A (100) slab of SnCdRb2Te4 [I-42m] (8.8 Å film) was studied in HISS, where its calculated smallest direct gap equals 2.422 eV.

Within SOGGA, In substituting for Si in Li2CdSiO4 [Pmn21] (1 in 4) is found to have a substitution energy of 7.77 eV.

Within HISS, the (110) surface of MgScRhPd [F-43m] (11.2 Å film) is found to have a density of states within about 0.2 eV of the Fermi level of 0.322 states/eV per atom.

Within PBEsol+DMFT, Ni4ZrTi2Si4 [Immm] is found to have a largest lasting moment of a d shell in the paramagnet of 0.105 μB, a largest instantaneous moment of a d shell of 1.600 μB and a mass enhancement of the quasiparticles of 1.179.

YSc2Hf3N6 [C2/m] was studied in r2SCAN+SOC, where its density of states within about 0.4 eV of the Fermi level equals 0.208 states/eV per atom.

Within r²SCAN, a neutral Ca vacancy (site 3 of 3) in SrCa5Zn6 [C2/m] (36-atom cell, from the pure elements) is found to have a formation energy of 1.73 eV.

Within GGA-PBEsol, In substituting for Cd in Ca2CdBi2 [Cmc21] (1 in 6) (remark: doubtful) is found to have a substitution energy of 0.49 eV.

Sn3Ag2Au4 [C2/m] was studied in HSE, where its density of states within about 0.4 eV of the Fermi level equals 0.260 states/eV per atom.

A sheet of PdSe6I2 [P-1] (4 layers) was studied in HSE03, where its ionization energy equals 6.06 eV.

Si(Ni)^0 in Ni4TiHf2Si4 [Immm] (33-atom cell) was studied in GGA-PBEsol, where its density of states within about 0.4 eV of the Fermi level equals 0.473 states/eV per atom.

Within r²SCAN, MgSe [P3_121] is found to have a density of 4.206 g/cm³, a mean distance to the nearest neighbour of 2.731 Å and a mean distance from Mg to its 4 nearest neighbours of 2.732 Å. Measurements on MgSe (phase not stated) find a density of 4.21 g/cm³.

Within r²SCAN, NiYF5 [C2/c] (remark: not the ground state) is found to have a net magnetic moment of 0.29 μB/atom.

Within vdW-DF2, Cu8CaAs4 [I4/m] is found to have a density of states within about 0.4 eV of the Fermi level of 0.307 states/eV per atom.

ordered Sr1.75Ca0.25Sb0.5As0.5 [Immm] (close pair) was studied in r²SCAN, where its density of states within about 0.4 eV of the Fermi level equals 0.457 states/eV per atom and its interaction energy of the pair (negative for attraction) equals -0.021 eV.

A (11-20) slab of AgPdZr [P6_3/mmc] (7.1 Å film) was studied in DFT-LDA (remark: doubtful), where its density of states within about 0.2 eV of the Fermi level equals 0.936 states/eV per atom.

Within HSE12, a (010) slab of ScYGe2 [Pmc2_1] (5.6 Å film) (remark: doubtful: it includes the strain energy of another functional's geometry) is found to have a surface energy of 1.51 J/m2.

A (100) slab of Al4CuPt [C2/m] (6.7 Å film) was studied in HSEsol (remark: doubtful: it includes the strain energy of another functional's geometry), where its surface energy equals 1.44 J/m2.

A (110) slab of CeN [Fm-3m] (3.5 Å film) was studied in r²SCAN (remark: doubtful: two programs disagree under PBEsol), where its density of states within about 0.2 eV of the Fermi level equals 4.007 states/eV per atom.

In2CuAgSe2Te2 [C2] was studied in TPSSh, where its calculated widest gap near the Fermi level equals 0.578 eV and its calculated gap between filled and empty levels equals 0.578 eV.

Ga(Ca)^0 in Ga2PdPtCa [P4/nmm] (30-atom cell, from the pure elements) was studied in r²SCAN, where its formation energy equals 2.65 eV.

Within GGA-PBEsol, NiCo4Fe [P3m1] is found to have a formation energy of 0.03 eV/atom.

Within HSE, Ti(Ta) in TiAl3-type Pd3Ta (1 in 9) is found to have a substitution energy of -0.60 eV.

BiYLa [I4/mmm] was studied in vdW-DF-cx (remark: doubtful: it includes the strain energy of another functional's geometry), where its formation energy equals -0.71 eV/atom.

Ru(Ti) (15-fold site) in hexagonal Ti5Si3 (1 in 20) was studied in HSE, where its density of states within about 0.4 eV of the Fermi level equals 0.485 states/eV per atom.